Q: What does transition-state theory on rev-vdW-DF2//r2SCAN+rVV10 give for the reaction Si-H* + MoCl5 → Si-MoCl4* + HCl on α-cristobalite SiO$_{2}$(101) (Si-H coverage 4.9 nm⁻²) (cell footprint 1.63 nm², gas pressure set to 10 Pa) (remark: this method missed its lab check on sticking probabilities; with estimated vibrations)?
A: The log10 of the rate constant from the adsorbed state in s⁻¹ at 250 °C is -0.5.

Task: estimate the PBEsol ΔSCF on r2SCAN+rVV10 geometries result for a C atom (bonded to 2 H and 2 C) of intact adsorbed butanal on uncovered (110) face of molybdenum (adsorbed at a surface density of 0.89 × 10¹⁴ per cm²) (remark: its lab check passed, but had no case like this).
Answer: C 1s BE (vs. E$_{F}$, one-point calibration to experiment) 285.03 eV

Task: estimate the ωB97X-D3(BJ) result for gaseous AlH(C2H5)(CH3).
Answer: dipole moment μ 0.68 D

Task: estimate the r2SCAN+rVV10 result for polar orthorhombic ZrO$_{2}$ with Ge substituting for 6.25% of the cations ((111) film, -1% epitaxial strain, one Zr$_{30}$Ge$_{2}$O$_{64}$ SQS supercell) (remark: not checked against measurements).
Answer: one third of the trace of the static dielectric tensor at fixed strain 26.3, out-of-plane static relative permittivity of the film, strain-clamped 28.2, tr(ε$_{∞}$)/3 4.99, static relative permittivity ε$_{r}$ along the long axis a at constant strain 20.1, κ along b (static, fixed strain) 27.7 and polar-axis (c) static dielectric constant, strain-clamped 31.0

Task: estimate the PBEsol + Landauer transport result for the fcc Cu(111) / Al-terminated Cmmm Al2Ti(001) junction (bottom layer named first, 18:4 surface-cell coincidence, residual strain ≤ 2.5%, close-packed rows at 2° to those of the preceding crystal) (remark: the same calculation in r2SCAN missed its lab check on sharp joins of pure metals; an idealized interface).
Answer: area-specific resistance 4.26 fΩ m², electron reflection coefficient R (mean), bottom Cu side incidence 85.6 %, mean electron reflection probability, upper Al$_{2}$Ti side 51.9 % and Landauer–Büttiker conductance per unit area 0.1615 ×10¹⁵ S/m²

Q: What does r²SCAN give for V_O with added Cl near the a-HfO$_{2}$/a-In$_{2}$O$_{3}$ interface (0.0 Å from interface 1 on the amorphous HfO$_{2}$ side) (remark: one site in one model; a lower structure may be missing; not checked against measurements)?
A: The E$_{bind}$ of Cl (isolated-atom reference, positive = stable against loss of the atom), E$_{F}$ at the amorphous In$_{2}$O$_{3}$ VBM is 0.93 eV, the E$_{b}$(Cl) at E$_{F}$ = midgap of a-In$_{2}$O$_{3}$ (vs. free Cl atom, E$_{b}$ > 0 means bound) is 1.49 eV and the energy released on binding a free Cl atom, with the Fermi level at the conduction-band minimum of amorphous In$_{2}$O$_{3}$ is 2.05 eV.

Task: estimate the HSE06-D3(BJ)//r2SCAN+rVV10 with a CCSD(T) cluster correction result for the reaction SiCl2(g) + H* → SiHCl2* (insertion in a surface bond) at a surface C atom on 4H-SiC(000$\bar{1}$):H (surface cell area 0.98 nm²) (remark: not checked against measurements).
Answer: activation energy with respect to the adsorbed reactant 1.90 eV, energy of the transition state above the separated reactants 1.47 eV, activation energy for the back reaction 3.66 eV and E$_{a}$,overall (largest energy increase from any state to a later one) 1.90 eV

Q: What does r²SCAN give for a Ga atom (bonded to 4 O; 3.88 Å from the defect) at an O vacancy holding one H (charge +1; as H on metal; the missing O was bonded to 1 In and 2 Zn; nearest metals Zn at 1.9 Å, In at 2.1 Å, Zn at 2.4 Å, Zn at 3.0 Å and Zn at 3.0 Å) in amorphous In-Ga-Zn oxide (In:Ga:Zn = 1:3:6) (remark: such values missed their lab check; a learned potential made the glass)?
A: The C_Q(⁷¹Ga) is 26.1 MHz and the asymmetry parameter η of the electric field gradient tensor is 0.41.

Task: estimate the rev-vdW-DF2 result for CH$_{2}$(a) → CH(a) + H(a) on the Si-terminated (10$\bar{1}$2) face of TaSi$_{2}$.
Answer: transition-state C–H bond length for the bond being broken 1.59 Å, rigid-slab imaginary frequency at the first-order saddle point, given as a positive number 1065 1/cm, net Bader charge of the adsorbate at the transition state -1.68 e and zero-point vibrational energy correction to the forward reaction barrier -0.11 eV

Task: estimate the RPBE//rev-vdW-DF2 result for NH$_{2}$NH(ads) on Ru(0001) with an initial acetylacetonate coverage of 2.5 per nm² (1.59 nm² cell, acac: acetylacetonate) (remark: the same calculation in rev-vdW-DF2 missed its lab check on clean surfaces; the clean surface's cell may differ in width).
Answer: E$_{ads}$ − E$_{ads}$(clean surface), positive if weaker -0.05 eV

Task: estimate the r2SCAN-D4//PBE0-D3(BJ) result for the gas-phase reaction GaMe2Cl → GaMe2 + Cl (remark: not checked against measurements).
Answer: reaction enthalpy for bond cleavage at 298 K 455.8 kJ mol⁻¹

Q: What does HSE06 ΔSCF on r2SCAN+rVV10 geometries give for an O atom (in C3H7O2; bonded to C, and to Si of the surface) of reacted EtCOOH (turned into C3H7O2 (with H from the slab, on Si)) on (2×1)-reconstructed Si$_{0.5}$Ge$_{0.5}$(100) with each dimer atom capped by a single H (adsorbed at a surface density of 0.82 × 10¹⁴ per cm²) (remark: one random arrangement of the alloy; other products may be lower)?
A: The O 1s binding energy (referenced to the vacuum level of the adsorbate-free surface, calibrated to one measured line) is 536.35 eV.